Computed values

Q: What does HSE06 on r2SCAN geometries give for a Ga atom (bonded to 4 O; 3.87 Å from the defect) at an O vacancy holding one H (charge +1; as H on metal; the missing O was bonded to 2 Ga and 1 Zn; nearest metals Ga at 1.8 Å, Ga at 2.1 Å, Zn at 2.7 Å, In at 3.6 Å and In at 3.9 Å) in amorphous InGaZnO4 of low density (5.24 g/cm³) (remark: such values missed their lab check; a learned potential made the glass; the sign means little, as η is near 1)?
A: The ⁷¹Ga quadrupole coupling C_Q (eQV_zz/h) is 17.5 MHz.